Computed values

1. low-temperature phase MnBi [P63/mmc], (21-30) surface: DFT-r2SCAN work function 4.22 eV
2. ZrSn2 [P6222], (11-21) surface: DFT-r2SCAN work function 4.07 eV
3. In14NbTe14 [P-1], (100) surface: r²SCAN+rVV10 work function 4.33 eV
4. (001)-oriented CsPd2Sn surface [No. 59]: DFT-r2SCAN work function 1.84 eV
5. (001)-oriented CaPd2Ga2 surface [No. 139]: DFT-r2SCAN work function 2.71 eV
6. (001)-oriented rock salt lanthanum monotelluride surface: DFT-r2SCAN work function 2.80 eV
7. (310)-oriented Zr4NiGe surface [No. 97], no spin: DFT-PBEsol work function 3.85 eV
8. (331)-oriented L21 Cu2HfAl surface: DFT-r2SCAN work function 4.07 eV
9. (331)-oriented AgAl2 surface [No. 225]: DFT-r2SCAN work function 4.37 eV
10. (0001)-oriented NiPt2 surface [No. 164]: DFT-r2SCAN work function 5.22 eV
11. (100)-oriented LiThCu4 surface [No. 216]: DFT-r2SCAN work function 3.51 eV
12. Ti2Os4AlSb [P4/mmm], (001) surface: DFT-r2SCAN work function 3.80 eV
13. (001)-oriented Mn4Al5Bi surface [No. 129]: DFT-r2SCAN work function 4.06 eV
14. IrCu2Zn [P4/nmm], (104) surface: DFT-r2SCAN work function 4.96 eV
15. Ta3W2Au4 [I4/mmm], (001) surface: DFT-r2SCAN work function 4.15 eV
16. (112)-oriented Sc2ZrWOs4 surface [No. 123]: DFT-r2SCAN work function 4.42 eV
17. Rh3Cu2Al4 [I4/mmm], (110) surface: DFT-r2SCAN work function 4.90 eV
18. (10-17)-oriented molybdenum dinitride surface [No. 166]: r²SCAN+rVV10 work function 6.06 eV
19. (110)-oriented Ru2AlGe2 surface [No. 139]: DFT-r2SCAN work function 4.84 eV
20. Mg2VB5 [Cmcm], (101) surface: DFT-r2SCAN work function 4.13 eV
21. Zr4C3As [P63/mmc], (10-10) surface: DFT-r2SCAN work function 3.91 eV
22. (10-12)-oriented Ta3VP4 surface [No. 194]: DFT-r2SCAN work function 4.33 eV
23. Zr30In5BBi18 [P-31m], (10-10) surface: DFT-r2SCAN work function 4.03 eV
24. YPtSb [F-43m], (100) surface: r²SCAN+rVV10 work function 3.80 eV
25. (001)-oriented Ho2Ni2Cu surface [No. 71], no spin: DFT-r2SCAN work function 2.79 eV
26. (112)-oriented MgGaAl surface [No. 62]: DFT-r2SCAN work function 4.08 eV
27. AcNi2As2 [I4/mmm], (101) surface, no spin: DFT-r2SCAN work function 3.94 eV
28. (001)-oriented Ta5C4 surface [No. 139]: DFT-r2SCAN work function 3.21 eV
29. CoN [F-43m], (110) surface: DFT-r2SCAN work function 5.07 eV
30. (116)-oriented CoGa2N3 surface [No. 115]: DFT-r2SCAN work function 4.89 eV
31. (0001)-oriented Sc2MgHfGa2B7 surface [No. 166]: DFT-r2SCAN work function 4.56 eV
32. (10-10)-oriented Hf2Au surface [No. 194]: DFT-r2SCAN work function 4.22 eV